Simulation summary

Formula & Symmetry & Method & Result \\
\hline
rhombohedral Cd$_4$Mg$_3$S$_5$Se$_2$ & R3m & MACE-MPA-0 (machine-learned potential) & C$_{44}$ 13.75 GPa; ν$_H$ 0.355; polycrystalline longitudinal elastic wave velocity v$_l$ 4.272 km/s; shear sound speed (polycrystalline) 2.025 km/s; Debye characteristic temperature from elastic data 228.6 K \\
rhombohedral Bi$_2$ScNaO$_6$ & R3 & MACE-MPA-0 (machine-learned potential) & C$_{44}$ 43.43 GPa; ν$_H$ 0.303; polycrystalline longitudinal elastic wave velocity v$_l$ 4.784 km/s; shear sound speed (polycrystalline) 2.543 km/s; Debye characteristic temperature from elastic data 346.7 K \\
tetragonal TlIn$_2$Hf & I$\bar{4}$m2 & PET-OMat-S (machine-learned potential) & C$_{44}$ 31.90 GPa; ν$_H$ 0.305; polycrystalline longitudinal elastic wave velocity v$_l$ 3.186 km/s; shear sound speed (polycrystalline) 1.689 km/s; Debye characteristic temperature from elastic data 196.4 K \\
trigonal Ta$_2$CaO$_6$ & P$\bar{3}$1m & PET-OMAD-S (machine-learned potential) & C$_{44}$ 43.61 GPa; ν$_H$ 0.295; polycrystalline longitudinal elastic wave velocity v$_l$ 5.056 km/s; shear sound speed (polycrystalline) 2.727 km/s; Debye characteristic temperature from elastic data 383.8 K \\
Sc4PdNi2Cu & R-3m & MACE-MPA-0 (machine-learned potential) & C$_{44}$ 43.03 GPa; ν$_H$ 0.316; polycrystalline longitudinal elastic wave velocity v$_l$ 5.162 km/s; shear sound speed (polycrystalline) 2.678 km/s; Debye characteristic temperature from elastic data 347.8 K \\
rhombohedral Si$_3$Ge$_{11}$ & R3m & PET-OMAD-S (machine-learned potential) & C$_{44}$ 37.43 GPa; ν$_H$ 0.247; Vickers hardness H$_V$ from an empirical formula 6.373 GPa; polycrystalline longitudinal elastic wave velocity v$_l$ 5.144 km/s; shear sound speed (polycrystalline) 2.983 km/s; Debye characteristic temperature from elastic data 351.3 K \\
Sc2RuAgC & P4/mmm & SevenNet-0 (machine-learned potential) & C$_{44}$ 6.77 GPa; ν$_H$ 0.411; polycrystalline longitudinal elastic wave velocity v$_l$ 5.049 km/s; shear sound speed (polycrystalline) 1.966 km/s; Debye characteristic temperature from elastic data 261.2 K \\
NaAlS2 & I-4m2 & PBEsol & C$_{44}$ -1.17 GPa \\
rhombohedral ordered Hg$_{0.6}$Zn$_{0.4}$Se & R3m & PBEsol & C$_{44}$ 16.08 GPa; ν$_H$ 0.355; polycrystalline longitudinal elastic wave velocity v$_l$ 3.316 km/s; shear sound speed (polycrystalline) 1.574 km/s; Debye characteristic temperature from elastic data 177.6 K \\
cubic Fe$_4$NbSc & F$\bar{4}$3m & PBEsol & C$_{44}$ 94.98 GPa; largest local magnetic moment (spin contribution) 1.652 Bohr magnetons; ν$_H$ 0.311; polycrystalline longitudinal elastic wave velocity v$_l$ 6.118 km/s; shear sound speed (polycrystalline) 3.205 km/s; Debye characteristic temperature from elastic data 453.5 K \\
trigonal Zn$_3$Mg$_3$S$_5$Se & P3m1 & PET-OMAD-S (machine-learned potential) & C$_{44}$ 16.91 GPa; ν$_H$ 0.342; polycrystalline longitudinal elastic wave velocity v$_l$ 5.283 km/s; shear sound speed (polycrystalline) 2.586 km/s; Debye characteristic temperature from elastic data 311.6 K \\
tetragonal TiBaLi$_2$O$_4$ & I$\bar{4}$2m & rigid-ion Morse (force field) & C$_{44}$ 21.35 GPa; ν$_H$ 0.321; polycrystalline longitudinal elastic wave velocity v$_l$ 5.242 km/s; shear sound speed (polycrystalline) 2.691 km/s; Debye characteristic temperature from elastic data 377.8 K \\